Simulation summary

With HISS, we obtain for a Ge dangling bond (backed by two Si and one Ge) with N in place of the Ge near the interface of SiO2 on relaxed Si0.25Ge0.75(001) (0.9 Å into the Si0.25Ge0.75 from interface 1) (remark: one site in one model; a metastable level in HSE06; the same calculation in HSE06 missed its lab check) a transition level above valence band of Si0.25Ge0.75 (0/-1) of 1.03 eV and a transition level above valence band of Si0.25Ge0.75 (-1/-2) of 1.05 eV.